ωB97M-V/SMD//B3LYP-D4 run on SiON wet-etch step in which HF cleaves the Si-O bond of the model cluster Si(NHSiH3)(OSiH3)(OH)-OSiH3 in water, microsolvated by 3 extra waters, 1 mol/L etchant, associative route (remark: this method missed its lab check) finished: electronic energy change on forming the reactant complex from the isolated reactants = -33.0 kJ mol⁻¹